Simulation summary

Within r2SCAN+U+rVV10, orthorhombic Cs₂CoCl₄ in Pnma, #62 is found to have a shear modulus μ of 7.7 GPa, a Young's modulus E of 20.0 GPa, a Poisson ratio (ν) of 0.30, a D_calc of 3.44 g cm⁻³, a B of 16.2 GPa and a universal elastic anisotropy index of 0.22. In the lab, Cs2CoCl4 (Pnma) shows a density of 3.34 g/cm³ (K2SO4 type, electron diffraction) and a bulk modulus of 17 GPa. Hf2CoIr in Fm-3m was studied in r²SCAN, where its shear modulus μ equals 72.6 GPa, its Young's modulus E equals 193 GPa, its Poisson ratio (ν) equals 0.33, its D_calc equals 15 g cm⁻³, its B equals 185 GPa and its universal elastic anisotropy index equals 0.14. monoclinic FeVSe₄ in Cm, #8 was studied in r2SCAN+rVV10, where its shear modulus μ equals 20.1 GPa, its Young's modulus E equals 51.0 GPa, its Poisson ratio (ν) equals 0.27, its D_calc equals 5.98 g cm⁻³, its B equals 29.6 GPa and its universal elastic anisotropy index equals 5.3. monoclinic CrSn(PO₄)₂ in P2₁/m, #11 was studied in r2SCAN+U, where its shear modulus μ equals 35.7 GPa, its Young's modulus E equals 83.7 GPa, its Poisson ratio (ν) equals 0.17, its D_calc equals 4.04 g cm⁻³, its B equals 41.8 GPa and its universal elastic anisotropy index equals 1.5. Within r²SCAN, tetragonal MnRu₂Ir₅ in I4/mmm, #139 is found to have a shear modulus μ of 202 GPa, a Young's modulus E of 500 GPa, a Poisson ratio (ν) of 0.24, a D_calc of 18.2 g cm⁻³, a B of 318 GPa and a universal elastic anisotropy index of 0.26. Within r²SCAN, tetragonal MgTi₂Ir₃ in P4/mmm, #123 is found to have a shear modulus μ of 96.3 GPa, a Young's modulus E of 246 GPa, a Poisson ratio (ν) of 0.28, a D_calc of 12.9 g cm⁻³, a B of 182 GPa and a universal elastic anisotropy index of 0.29. orthorhombic YScPd₂Al₄ in Amm2, #38 was studied in r²SCAN, where its shear modulus μ equals 57.0 GPa, its Young's modulus E equals 145 GPa, its Poisson ratio (ν) equals 0.27, its D_calc equals 5.21 g cm⁻³, its B equals 104 GPa and its universal elastic anisotropy index equals 0.58. Within r²SCAN, LaWN3 in R3c is found to have a shear modulus μ of 57.1 GPa, a Young's modulus E of 155 GPa, a Poisson ratio (ν) of 0.36, a D_calc of 9.34 g cm⁻³, a B of 179 GPa and a universal elastic anisotropy index of 5.8. tetragonal TaNiRhZn in I4̄m2, #119 was studied in r²SCAN, where its shear modulus μ equals 70.1 GPa, its Young's modulus E equals 190 GPa, its Poisson ratio (ν) equals 0.36, its D_calc equals 12.4 g cm⁻³, its B equals 222 GPa and its universal elastic anisotropy index equals 4.3. Within r2SCAN+rVV10, cubic Cs₂NaYCl₆ in Fm3̄m, #225 is found to have a shear modulus μ of 14.2 GPa, a Young's modulus E of 35.8 GPa, a Poisson ratio (ν) of 0.26, a D_calc of 3.26 g cm⁻³, a B of 24.6 GPa and a universal elastic anisotropy index of 0.38. Within r²SCAN, rhombohedral Ba₆PdPtAu₂ in R3, #146 is found to have a shear modulus μ of 9.7 GPa, a Young's modulus E of 25.6 GPa, a Poisson ratio (ν) of 0.32, a D_calc of 6.04 g cm⁻³, a B of 23.6 GPa and a universal elastic anisotropy index of 0.19. Within r²SCAN, hexagonal SrPt₂Zn₃ in P6/mmm, #191 is found to have a shear modulus μ of 35.8 GPa, a Young's modulus E of 96.4 GPa, a Poisson ratio (ν) of 0.35, a D_calc of 10.1 g cm⁻³, a B of 106 GPa and a universal elastic anisotropy index of 0.06. Within r²SCAN, Y3Ga2 in I4/mcm is found to have a shear modulus μ of 43.6 GPa, a Young's modulus E of 107 GPa, a Poisson ratio (ν) of 0.22, a D_calc of 5.35 g cm⁻³, a B of 64.2 GPa and a universal elastic anisotropy index of 0.06. Ca4Mg3In in R-3m was studied in r²SCAN, where its shear modulus μ equals 16.7 GPa, its Young's modulus E equals 42.0 GPa, its Poisson ratio (ν) equals 0.26, its D_calc equals 2.39 g cm⁻³, its B equals 29.2 GPa and its universal elastic anisotropy index equals 3.9. monoclinic BaTa₂S₆ in C2/m, #12 was studied in r2SCAN+rVV10, where its shear modulus μ equals 17.7 GPa, its Young's modulus E equals 46.5 GPa, its Poisson ratio (ν) equals 0.32, its D_calc equals 4.82 g cm⁻³, its B equals 39.2 GPa and its universal elastic anisotropy index equals 2.4. Within r2SCAN+rVV10, monoclinic BiSe₂ in C2/m, #12 is found to have a shear modulus μ of 9.7 GPa, a Young's modulus E of 25.9 GPa, a Poisson ratio (ν) of 0.34, a D_calc of 6.91 g cm⁻³, a B of 24.5 GPa and a universal elastic anisotropy index of 15. tetragonal CsRbMgF₄ in I4mm, #107 was studied in r²SCAN, where its shear modulus μ equals 18.2 GPa, its Young's modulus E equals 47.3 GPa, its Poisson ratio (ν) equals 0.30, its D_calc equals 4.34 g cm⁻³, its B equals 37.8 GPa and its universal elastic anisotropy index equals 1.7. Within r²SCAN, orthorhombic ScCuAl₂ in Cmcm, #63 is found to have a shear modulus μ of 69.4 GPa, a Young's modulus E of 171 GPa, a Poisson ratio (ν) of 0.23, a D_calc of 4.15 g cm⁻³, a B of 105 GPa and a universal elastic anisotropy index of 0.65. ZnAu2(CN)8·8H2O in P-1 was studied in r2SCAN+rVV10, where its shear modulus μ equals 7.6 GPa, its Young's modulus E equals 20.2 GPa, its Poisson ratio (ν) equals 0.33, its D_calc equals 2.65 g cm⁻³, its B equals 16.6 GPa and its universal elastic anisotropy index equals 3.5. cubic Y₃Ni₆Ga₂ in Im3̄m, #229 was studied in r²SCAN, where its shear modulus μ equals 57.2 GPa, its Young's modulus E equals 147 GPa, its Poisson ratio (ν) equals 0.28, its D_calc equals 7.27 g cm⁻³, its B equals 112 GPa and its universal elastic anisotropy index equals 0.32. Within r2SCAN+U+rVV10, monoclinic NH₄V(NH₃)O(PO₄) in P2₁, #4 is found to have a shear modulus μ of 21.7 GPa, a Young's modulus E of 56.3 GPa, a Poisson ratio (ν) of 0.30, a D_calc of 2.40 g cm⁻³, a B of 45.6 GPa and a universal elastic anisotropy index of 0.97. Within r²SCAN, hexagonal Ho₅NiPb₃ in P6₃/mcm, #193 is found to have a shear modulus μ of 37.2 GPa, a Young's modulus E of 93.7 GPa, a Poisson ratio (ν) of 0.26, a D_calc of 10.6 g cm⁻³, a B of 63.8 GPa and a universal elastic anisotropy index of 0.13. Ca3TaO6 in R-3 was studied in r²SCAN, where its shear modulus μ equals 39.2 GPa, its Young's modulus E equals 105 GPa, its Poisson ratio (ν) equals 0.34, its D_calc equals 4.60 g cm⁻³, its B equals 109 GPa and its universal elastic anisotropy index equals 0.26. Within r²SCAN, cubic Mn₂AuSe₄ in Fd3̄m, #227 is found to have a shear modulus μ of 14.7 GPa, a Young's modulus E of 41.3 GPa, a Poisson ratio (ν) of 0.40, a D_calc of 6.71 g cm⁻³, a B of 71.0 GPa and a universal elastic anisotropy index of 1.7.